At the DFT-r2SCAN level, the (11-20) surface of SrMg2Rh (space group R3m) (6.9 Å film) shows a N(E) within ~0.2 eV of EF of 0.577 states/eV per atom.
At the DFT-r2SCAN level, CuAlSe2 (space group R3m, no. 160) shows a N(E) within ~0.2 eV of EF of 0.062 states/eV per atom.
At the BEEF-vdW level, the (100) surface plane of Au3Ge2 (space group P-1, no. 2) (14.7 Å film) shows a N(E) within ~0.2 eV of EF of 0.376 states/eV per atom.
At the r2SCAN+SOC level, the (110) surface plane of NbW2Mo (space group Fm-3m, no. 225) (9.0 Å film) (remark: doubtful) shows a N(E) within ~0.2 eV of EF of 0.663 states/eV per atom.
At the DFT-PBEsol level, HoRu2Ge2 (space group I4/mmm) shows a N(E) within ~0.2 eV of EF of 1.230 states/eV per atom, a DOS spin polarization near EF of -54.24 % and a maximum site-projected spin moment of 3.632 μB. When HoRu2Ge2 (I4/mmm) is measured, the ordered moment is 6.6 μB (for Ho).
At the SOGGA level, a (100) thin film of Ta2Al3 (about 9 Å thick) shows a N(E) within ~0.2 eV of EF of 0.408 states/eV per atom.
According to WC, the (110) surface plane of CaMgLa2 (space group P4/mmm, no. 123) (8.5 Å film) has a N(E) within ~0.2 eV of EF of 1.076 states/eV per atom.
According to DFT-PBEsol, the (101) surface plane of Mg2Sc2Ir4B (space group I4/mmm, no. 139) (9.4 Å film) has a N(E) within ~0.2 eV of EF of 0.408 states/eV per atom.
At the SOGGA level, La2NiGa6 (space group Fm-3m) shows a N(E) within ~0.2 eV of EF of 0.327 states/eV per atom.
According to DFT-r2SCAN, the (010) surface plane of TaRuSi (space group Pnma, no. 62) (3.8 Å film) has a N(E) within ~0.2 eV of EF of 0.727 states/eV per atom.
According to TM, YAuAgIn (space group F-43m, no. 216) has a N(E) within ~0.2 eV of EF of 0.366 states/eV per atom and a mean Fermi speed of 7.304 10⁵ m/s.
At the mBEEF level, the (101) surface plane of Hf3RhCu2 (space group P4/mmm, no. 123) (9.2 Å film) shows a N(E) within ~0.2 eV of EF of 0.986 states/eV per atom.
According to DFT-PBEsol, the (001) surface of LiCeSn2 (space group Cmcm) (9.0 Å film) has a N(E) within ~0.2 eV of EF of 2.598 states/eV per atom, a DOS spin polarization near EF of 84.66 % and a maximum site-projected spin moment of 0.798 μB.
At the r2SCAN+SOC level, the (111) surface plane of MgPt3 (space group Pm-3m, no. 221) (4.5 Å film) (remark: doubtful) shows a N(E) within ~0.2 eV of EF of 0.815 states/eV per atom.
According to DFT-PBEsol, the (110) surface plane of Ta8Ir (space group I4/mmm, no. 139) (13.7 Å film) has a N(E) within ~0.2 eV of EF of 0.926 states/eV per atom.
According to DFT-PBEsol, the (110) surface of La3ZnIn2 (space group P4/mmm) (5.3 Å film) (remark: doubtful) has a N(E) within ~0.2 eV of EF of 1.068 states/eV per atom.
According to DFT (LDA), the (100) surface plane of Ti4Mo3 (space group C2/m, no. 12) (9.5 Å film) has a N(E) within ~0.2 eV of EF of 1.314 states/eV per atom.
At the DFT-r2SCAN level, the (100) surface plane of ordered Hf0.5Ti1.5P (space group I4mm, no. 107) (7.2 Å film) shows a N(E) within ~0.2 eV of EF of 0.986 states/eV per atom.
At the DFT-PBEsol level, the (001) surface plane of ScNbB3 (space group Cmcm, no. 63) (9.3 Å film) shows a N(E) within ~0.2 eV of EF of 0.375 states/eV per atom.
At the r2SCAN+rVV10 level, the (001) surface plane of La3Co (space group Pnma, no. 62) (9.7 Å film) shows a N(E) within ~0.2 eV of EF of 1.325 states/eV per atom.
According to vdW-DF2, the (001) surface of Ta2Ru (space group I4/mmm) (4.8 Å film) has a N(E) within ~0.2 eV of EF of 1.232 states/eV per atom.
At the DFT-r2SCAN level, the (100) surface plane of Y5AuSe4 (space group I4/m, no. 87) (4.5 Å film) (remark: doubtful) shows a N(E) within ~0.2 eV of EF of 0.686 states/eV per atom.
At the r2SCAN+SOC level, the (001) surface of Mg2LaY2 (space group Cmcm) (5.5 Å film) shows a N(E) within ~0.2 eV of EF of 1.192 states/eV per atom.
At the DFT (LDA) level, the (001) surface plane of YAu4 (space group C2/m, no. 12) (9.4 Å film) shows a N(E) within ~0.2 eV of EF of 0.344 states/eV per atom.
At the HISS level, the (101) surface plane of Zr2Sn (space group I4/mcm, no. 140) (6.6 Å film) shows a N(E) within ~0.2 eV of EF of 0.726 states/eV per atom.
At the HISS level, the (010) surface plane of BaPtZn3 (space group Cmc21, no. 36) (6.0 Å film) shows a N(E) within ~0.2 eV of EF of 0.520 states/eV per atom.
At the DFT-PBEsol level, the (100) surface plane of Sr2GdO4 (space group Pbam, no. 55) (12.2 Å film) shows a N(E) within ~0.2 eV of EF of 0.591 states/eV per atom, a DOS spin polarization near EF of 99.97 % and a maximum site-projected spin moment of 6.653 μB.
According to DFT-PBEsol, Ti3TaC2N2 (space group R-3m, no. 166) has a N(E) within ~0.2 eV of EF of 0.352 states/eV per atom, a Voigt–Reuss–Hill shear modulus of 207.9 GPa, an E_Hill of 506.4 GPa, an elastic tensor component C11 of 570.0 GPa, an elastic tensor component C12 of 156.1 GPa and an elastic tensor component C13 of 176.4 GPa.
According to HISS, a (100) thin film of RuCuAl4 (about 12 Å thick) (remark: doubtful) has a N(E) within ~0.2 eV of EF of 0.296 states/eV per atom.
At the MGGAC level, the (001) surface of Ba4AgGe (space group C2/c) (12.3 Å film) shows a N(E) within ~0.2 eV of EF of 0.919 states/eV per atom.
At the DFT-r2SCAN level, the (111) surface plane of L12 VRh3 (6.5 Å film) shows a N(E) within ~0.2 eV of EF of 1.038 states/eV per atom.
According to HSE03, the (001) surface plane of CaPdAs2 (space group Cmcm, no. 63) (4.6 Å film) has a N(E) within ~0.2 eV of EF of 0.437 states/eV per atom.